First-principles data

Task: estimate the HSE03 result for Cu3Sc2AlSiSe8 (P-4) (remark: doubtful: it includes the strain energy of another functional's geometry).
Answer: Cu3Sc3SiSe8–Cu3Al3SiSe8 mixing energy (P-4 endmembers as reference) 1.896 meV/atom